Computed values

Task: estimate the transition-state theory on HSE06-D3(BJ)//r²SCAN+rVV10 result for the reaction O-H* + Ru(chd)(CO)3 → O-Ru(CO)3(chd·H)* (Ru(chd)(CO)3 = tricarbonyl(1,3-cyclohexadiene)ruthenium) on amorphous Al2O3 film surface with an areal OH density of 7.2/nm² (1.11 nm² cell, gas at 10 Pa) (remark: r2SCAN+rVV10 missed its lab check on sticking probabilities; a lower path may exist; one patch of a glass that a learned potential made; the slab has a lower form; with estimated vibrations).
Answer: log10 k_fwd (k_fwd in s⁻¹, adsorbed reactant) at 250 °C -5.6

Task: estimate the transition-state theory on optB88-vdW//r²SCAN+rVV10 result for the reaction O-H* + Hf(NMe2)4 → O-Hf(NMe2)3* + HNMe2 (Hf(NMe2)4 = tetrakis(dimethylamido)hafnium) at a full inhibitor layer of butylphosphonic acid (bound by BuPO3H2 + OH* → PC4H10O3* + H2O; 3.4 per nm²), less one molecule per cell, on amorphous SiO2 film surface with an areal OH density of 4.1/nm² (1.45 nm² cell, gas at 10 Pa) (remark: not checked against measurements; a higher saddle may lie on the way; an unconfirmed saddle; one patch of a glass that a learned potential made; the slab has a lower form; with estimated vibrations).
Answer: log10 k_fwd (k_fwd in s⁻¹, adsorbed reactant) at 250 °C 9.1

Task: estimate the transition-state theory on optB88-vdW//r²SCAN+rVV10 result for the reaction [C2H6N]* + Ru(EtCp)2 → EtCp* + [C2H6N]Ru(EtCp) (Ru(EtCp)2 = bis(ethylcyclopentadienyl)ruthenium) at a full inhibitor layer of bis(dimethylamino)dimethylsilane (bound by SiMe2(NMe2)2 → SiC4H12N* + C2H6N*; 1.3 per nm²) on bare W(110) slab (1.48 nm² cell, gas at 10 Pa) (remark: not checked against measurements; from a constrained structure, not a true saddle; with estimated vibrations).
Answer: log10 k_fwd (k_fwd in s⁻¹, adsorbed reactant) at 250 °C -30.6

Task: estimate the transition-state theory on optB88-vdW//r²SCAN+rVV10 result for the reaction [C4H7O2]* + HfCl4 → Cl* + [C4H7O2]HfCl3 at a full inhibitor layer of butanoic acid (bound by nPrCOOH + NH2* → C4H7O2* + NH3; 4.3 per nm²), less one molecule per cell, on a-Si3N4 surface bearing 4.3 NH2 groups and 4.3 NH groups per nm² (1.16 nm² cell, gas at 10 Pa) (remark: not checked against measurements; an unconfirmed saddle; its edge-sharing tetrahedra may be unusually reactive; one patch of a glass that a learned potential made; the slab has a lower form; with estimated vibrations).
Answer: log10 k_fwd (k_fwd in s⁻¹, adsorbed reactant) at 250 °C -4.7

Task: estimate the transition-state theory on rev-vdW-DF2//r²SCAN+rVV10 result for the reaction [C5H14NSi]* + Ru(EtCp)2 → EtCp* + [C5H14NSi]Ru(EtCp)* (Ru(EtCp)2 = bis(ethylcyclopentadienyl)ruthenium) at a full inhibitor layer of (dimethylamino)trimethylsilane (bound by SiMe3(NMe2) → SiC5H14N* + ½ H2; 1.9 per nm²) on bare Ru(0001) slab (1.57 nm² cell, gas at 10 Pa) (remark: not checked against measurements; from a constrained structure, not a true saddle; with estimated vibrations).
Answer: log10 k_fwd (k_fwd in s⁻¹, adsorbed reactant) at 250 °C -34.4

Q: What does transition-state theory on HSE06-D3(BJ)//r²SCAN+rVV10 give for the reaction AlMe3 → AlMe2* + Me* (AlMe3 = trimethylaluminium) on amorphous HfO2 film surface with an areal OH density of 6.7/nm² (1.19 nm² cell, gas at 10 Pa) (remark: r2SCAN+rVV10 missed its lab check on sticking probabilities; one patch of a glass that a learned potential made; with estimated vibrations)?
A: The log10 k_fwd (k_fwd in s⁻¹, adsorbed reactant) at 250 °C is 6.0.

Task: estimate the transition-state theory on rev-vdW-DF2//r²SCAN+rVV10 result for the reaction MoO2Cl2 → MoO2Cl* + Cl* at a full inhibitor layer of butylamine (bound by BuNH2 → C4H10N* + ½ H2; 5.6 per nm²) on bare TiN(100) (1.78 nm² cell, gas at 10 Pa) (remark: not checked against measurements; from a constrained structure, not a true saddle; the inhibitors move aside, over an unknown barrier; the rate leaves out the wait in a deeper state, so may be far too fast; the top may be a constrained point on the way into the layer; with estimated vibrations).
Answer: log10 k_fwd (k_fwd in s⁻¹, adsorbed reactant) at 400 °C 6.5

Q: What does transition-state theory on optB88-vdW//r²SCAN+rVV10 give for the reaction PCl3 → PCl2* + Cl* (opening one of the surface's Si-Ge bonds) on dimerized (100) face of Si0.5Ge0.5 (2×1 reconstruction, every dimer atom singly H-terminated) (1.22 nm² cell, gas at 10 Pa) (remark: r2SCAN+rVV10 missed its lab check on sticking probabilities; a lower path may exist; one random arrangement of the alloy; with estimated vibrations)?
A: The log10 k_fwd (k_fwd in s⁻¹, adsorbed reactant) at 250 °C is -1.0.